Crystal	Symmetry	System	Theory	Remark	Mean Fermi velocity [×10⁵ m/s]
LaPd5	P6/mmm	r2SCAN structure	r2SCAN	-	3.87
tetragonal Ba5 Pb3	I4/mcm, #140	r²SCAN geometry	r2SCAN with spin–orbit coupling	the structure isn't fully relaxed	2.68
anti-CdI2-type dititanium oxide	P$\bar{3}$m1, #164	r²SCAN geometry	PBEsol	-	4.42
TaBe12	I4/mmm	r2SCAN structure	PBEsol	-	6.92
cubic C1 Ga1 Y3	Pm$\bar{3}$m, #221	r²SCAN geometry	PBEsol	its Fermi surface is small, so slight doping could change this greatly	1.76
orthorhombic Ga1 Pd1 Sc1	Pnma, #62	r²SCAN geometry, b < a < c setting	PBEsol	-	5.27
orthorhombic Ba1 Ni2 Si2	Cmcm, #63	r²SCAN geometry, b < a < c setting	LAK	-	4.95
hexagonal Rh1 Sn1 Zr1	P$\bar{6}$2c, #190	r²SCAN geometry	HSE06	-	3.22
tetragonal Rh1 Sn2	I4/mcm, #140	r²SCAN geometry	PBEsol	-	7.39
tetragonal B2 Ba1 Rh2	I4/mmm, #139	r²SCAN geometry	PBEsol	-	5.34
PuNi3-type YIr$_{3}$	-	r²SCAN geometry	r2SCAN with spin–orbit coupling	-	2.13
Y5Pd2In4	Pbam	r2SCAN structure, axes c < a < b	LAK	-	3.99
WAs2	C2/m	r2SCAN structure, axes b < c < a	LAK	-	4.55
hexagonal Laves phase MoBe$_{2}$	-	r²SCAN geometry	r2SCAN with spin–orbit coupling	-	4.40
NaCl-type lutetium monotelluride	-	r²SCAN geometry	r2SCAN with spin–orbit coupling	without dispersion, so weakly bound layers or chains may lie too far apart; the lattice has imaginary phonons at 295 K in one or more functionals	8.73
hexagonal Ga1 Rh1 Zr1	P$\bar{6}$2m, #189	r²SCAN geometry	r2SCAN with spin–orbit coupling	-	3.91
auricupride (Cu$_{3}$Au)	-	r²SCAN geometry	HSE06	-	13.0
BaRh2Si2	P21/c	r2SCAN structure, axes b < c < a	r2SCAN with spin–orbit coupling	-	3.69
tetragonal BaNi$_{2}$P$_{4}$	-	r²SCAN geometry	r2SCAN	-	5.18
monoclinic Au2 Ba1 Sb2	P2$_{1}$/m, #11	r²SCAN geometry, b < a < c setting	PBEsol	without dispersion, so weakly bound layers or chains may lie too far apart	6.88
hexagonal Au1 Ga1 Hf1	P$\bar{6}$m2, #187	r²SCAN geometry	PBEsol	-	4.51
cubic Mg1 Sr1	Pm$\bar{3}$m, #221	r²SCAN geometry	PBEsol	-	5.82
cubic Au1 Li2 Tl1	F$\bar{4}$3m, #216	r²SCAN geometry	LAK	the lattice has imaginary phonons at 295 K in one or more functionals	11.2
skutterudite LaRu$_{4}$Sb$_{12}$	-	r²SCAN geometry	HSE06	-	2.99
cubic As12 La1 Os4	Im$\bar{3}$, #204	r²SCAN geometry	r2SCAN with spin–orbit coupling	-	2.32
NiAs-type scandium monotelluride	P6$_{3}$/mmc, #194	r²SCAN geometry	PBEsol	without dispersion, so weakly bound layers or chains may lie too far apart	3.59
hexagonal B1 Pt2	P6$_{3}$/mmc, #194	r²SCAN geometry	PBEsol	the lattice has imaginary phonons at 295 K in one or more functionals	5.81
hexagonal Au1 Mg3	P6$_{3}$cm, #185	r²SCAN geometry	r2SCAN	-	9.62
antiperovskite La$_{3}$InN	-	r²SCAN geometry	PBEsol	without dispersion, so weakly bound layers or chains may lie too far apart	4.75
orthorhombic trinickel boride (Ni$_{3}$B)	Pnma, #62	structure optimized with r2SCAN, axes chosen so that b > a > c	r2SCAN	-	2.75
hexagonal As1 Lu1 Pt1	P6$_{3}$/mmc, #194	r²SCAN geometry	HSE06	-	7.92
hexagonal Be2 Re1	P6$_{3}$/mmc, #194	r²SCAN geometry	HSE06	-	7.31